* W(110) (clean surface), reaction [C5H4N]* + MoO2Cl2 → Cl* + [C5H4N]MoO2Cl* at a full inhibitor layer of pyridine (bound by pyridine → C5H4N* + ½ H2; 4.7 per nm²), less one molecule per cell,, A = 1.48 nm², P = 10 Pa: transition-state theory on rev-vdW-DF2//r2SCAN+rVV10 (remark: not checked against measurements; from a constrained structure, not a true saddle; with estimated vibrations) log10 of the rate constant of the reaction from the adsorbed state in s⁻¹ (400 °C) 12.3
* amorphous Al$_{2}$O$_{3}$ surface bearing 7.2 OH groups per nm², reaction O-H* + MoCl5 → O-MoCl4* + HCl at a full inhibitor layer of benzenethiol (bound by PhSH + OH* → C6H5S* + H2O; 2.7 per nm²), A = 1.11 nm², P = 10 Pa: transition-state theory on HSE06-D3(BJ)//r2SCAN+rVV10 (remark: not checked against measurements; from a constrained structure, not a true saddle; one patch of a glass that a learned potential made; the slab has a lower form; with estimated vibrations) log10 of the rate constant of the reaction from the adsorbed state in s⁻¹ (400 °C) 2.7
* methyl-functionalized amorphous SiO$_{2}$ (model of SiOCH) with 2.8 Si-CH$_{3}$/nm² and 1.4 OH/nm², reaction O-[C4H12NSi]* + Ru(dmpd)2 → O-Ru(dmpd)* + [C4H12NSi]dmpd (Ru(dmpd)2 = bis(2,4-dimethylpentadienyl)ruthenium) at a full inhibitor layer of bis(dimethylamino)dimethylsilane (bound by SiMe2(NMe2)2 + H* → SiC4H12N* + C2H7N; 0.7 per nm²), A = 1.45 nm², P = 10 Pa: transition-state theory on ωB97M-V//r2SCAN+rVV10 (remark: not checked against measurements; from a constrained structure, not a true saddle; one patch of a glass that a learned potential made; the slab may have a lower form; with estimated vibrations) log10 of the rate constant of the reaction from the adsorbed state in s⁻¹ (250 °C) -34.0
* Cu(111) (clean surface), reaction Hf(NMe2)4 → Hf(NMe2)3* + NMe2* (Hf(NMe2)4 = tetrakis(dimethylamido)hafnium) at a full inhibitor layer of thiophene (bound by thiophene → C4H3S* + ½ H2; 4.7 per nm²), less one molecule per cell,, A = 1.48 nm², P = 10 Pa: transition-state theory on optB88-vdW//r2SCAN+rVV10 (remark: not checked against measurements; a surface atom is drawn up, over an unknown barrier; an unconfirmed saddle; the inhibitors move aside, over an unknown barrier; with estimated vibrations) log10 of the rate constant of the reaction from the adsorbed state in s⁻¹ (250 °C) -9.0
* Si(100)-(2×1), with one H on each dimer atom, reaction Si-H* + Hf(MeCp)2Me2 → Si-Me* + HfH(MeCp)2Me (Hf(MeCp)2Me2 = dimethylbis(methylcyclopentadienyl)hafnium), 1.18 nm² cell, gas at 10 Pa: transition-state theory on optB88-vdW//r2SCAN+rVV10 (remark: r2SCAN+rVV10 missed its lab check on sticking probabilities; crowded by its periodic images; with estimated vibrations) log10 of the rate constant of the reaction from the adsorbed state in s⁻¹ (250 °C) -0.4
* a-Si$_{3}$N$_{4}$ with 4.3 F/nm² and 4.3 NH/nm², reaction N-H* + RuO4 → N-RuO3(OH)*, A = 1.16 nm², P = 10 Pa: transition-state theory on rev-vdW-DF2//r2SCAN+rVV10 (remark: this method missed its lab check on sticking probabilities; a lower path may exist; its edge-sharing tetrahedra may be unusually reactive; one patch of a glass that a learned potential made; the slab has a lower form; with estimated vibrations) log10 of the rate constant of the reaction from the adsorbed state in s⁻¹ (250 °C) -5.8
* Mo(110) (clean surface), reaction [C4H9S]* + Ru(EtCp)2 → EtCp* + [C4H9S]Ru(EtCp) (Ru(EtCp)2 = bis(ethylcyclopentadienyl)ruthenium) at a full inhibitor layer of butanethiol (bound by BuSH → C4H9S* + ½ H2; 5.9 per nm²), A = 1.54 nm², P = 10 Pa: transition-state theory on optB88-vdW//r2SCAN+rVV10 (remark: not checked against measurements; a structure isn't fully relaxed; an inhibitor lifts off the surface, over an unknown barrier; from a constrained structure, not a true saddle; with estimated vibrations) log10 of the rate constant of the reaction from the adsorbed state in s⁻¹ (250 °C) -71.9
* amorphous HfO$_{2}$ surface bearing 6.7 OH groups per nm², reaction O-H* + Hf(MeCp)2Me2 → O-Hf(MeCp)2Me* + CH4 (Hf(MeCp)2Me2 = dimethylbis(methylcyclopentadienyl)hafnium) at a full inhibitor layer of butanethiol (bound by BuSH + OH* → C4H9S* + H2O; 3.3 per nm²), A = 1.19 nm², P = 10 Pa: transition-state theory on HSE06-D3(BJ)//r2SCAN+rVV10 (remark: not checked against measurements; a surface atom is drawn up, over an unknown barrier; an unconfirmed saddle; one patch of a glass that a learned potential made; with estimated vibrations) log10 of the rate constant of the reaction from the adsorbed state in s⁻¹ (250 °C) -9.4
* bare Ru(0001), reaction [C3H9OSi]* + Hf(NMe2)4 → NMe2* + [C3H9OSi]Hf(NMe2)3* (Hf(NMe2)4 = tetrakis(dimethylamido)hafnium) at a full inhibitor layer of methoxytrimethylsilane (bound by SiMe3(OMe) → SiC4H11O* + ½ H2; 2.5 per nm²), 1.57 nm² cell, gas at 10 Pa: transition-state theory on optB88-vdW//r2SCAN+rVV10 (remark: not checked against measurements; from a constrained structure, not a true saddle; with estimated vibrations) log10 of the rate constant of the reaction from the adsorbed state in s⁻¹ (250 °C) -3.4